Calculated properties

Compound; Space group; Theory; Result
Ta2Nb; #139; MACE-MPA-0 (machine-learned potential); cell volume per atom 18.3 Å³/atom
CoPt2Ni; #166; DFT-PBEsol; "longitudinal sound velocity v_l (polycrystalline) 5.031 km/s; polycrystalline shear wave velocity 2.683 km/s; Θ_D (elastic) 379.2 K"